Calculated properties

A nearest-neighbor Ga(Si)–F(i) pair in 4H-SiC (P6_3mc) (4H polytype, charge -1, spin 1/2, on the hexagonal site of Si, about C1 symmetry, nucleus: C with 4 Si at 1.87 to 1.89 Å, 2.82 Å from the atom with the most spin) was studied in hybrid DFT (HSE06) (remark: this charge is never the stable one), where its isotropic ¹³C hyperfine coupling constant equals 23.8 MHz, its dipolar part of the ¹³C hyperfine interaction, (A∥ − A_iso)/2 equals 5.93 MHz, its site spin magnetisation (Voronoi-cell integration) equals 0.055 electrons, its site-projected net spin of s character (PAW sphere) equals 0.004 electrons and its net p-electron spin within the atom's projector augmented-wave sphere equals 0.031 electrons.